First-principles data

complex of one oxygen vacancy and 2 fluorine atoms near the interface of orthorhombic-phase Hf0.5Zr0.5O2(100) on amorphous Al2O3, within non-crystalline Al2O3, 0.0 Å from interface no. 1 by r2SCAN (remark: one site in one model; not checked against measurements) => binding energy (positive if bound) relative to 2 free F atoms (charge 0 before and after) 12.11 eV, binding energy (positive if bound) relative to 2 free F atoms (charge -1 before and after) 12.06 eV, binding energy (positive if bound) relative to 2 free F atoms (Fermi level at the CBM of orthorhombic Hf0.5Zr0.5O2) 12.11 eV
ordinary As-As bond with 2 additional fluorine atoms close to the interface between an Al2O3 overlayer and As-terminated In0.5Ga0.5As(001), in the In0.5Ga0.5As layer, 1.2 Å from its lower arsenic-terminated (001) boundary with Al2O3 (interface 2) by HSE06 (remark: one site in one model; a lower state of another sort isn't counted; includes a wider rearrangement of the stack; not checked against measurements) => binding energy (positive if bound) relative to 2 free F atoms (charge 0 before and after) 8.76 eV, binding energy (positive if bound) relative to 2 free F atoms (Fermi level at the VBM of In0.5Ga0.5As) 8.76 eV
(V_N + 2F) defect near the interface of Si3N4 on the polar surfaces of Al0.25Ga0.75N, site in Al0.25Ga0.75N, distance to interface 1 = 1.4 Å, Al0.25Ga0.75N(0001) metal face next to Si3N4 by HISS (remark: one site in one model; not checked against measurements) => binding energy (positive if bound) relative to 2 free F atoms (charge +1 before and after) 8.97 eV, binding energy (positive if bound) relative to 2 free F atoms (charge 0 before and after) 8.71 eV, binding energy (positive if bound) relative to 2 free F atoms (charge -1 before and after) 9.54 eV, binding energy (positive if bound) relative to 2 free F atoms (Fermi level at the VBM of Al0.25Ga0.75N) 6.80 eV, binding energy (positive if bound) relative to 2 free F atoms (Fermi level at mid-gap of Al0.25Ga0.75N) 8.97 eV, binding energy (positive if bound) relative to 2 free F atoms (Fermi level at the CBM of Al0.25Ga0.75N) 9.54 eV
missing O atom with 2 F atoms added, near the boundary of monoclinic HfO2(001) on amorphous SiO2, within non-crystalline SiO2, 2.0 Å from interface no. 1 by HISS (remark: one site in one model; not checked against measurements) => binding energy (positive if bound) relative to 2 free F atoms (Fermi level at the VBM of monoclinic HfO2) 2.47 eV, binding energy (positive if bound) relative to 2 free F atoms (Fermi level at mid-gap of monoclinic HfO2) 8.99 eV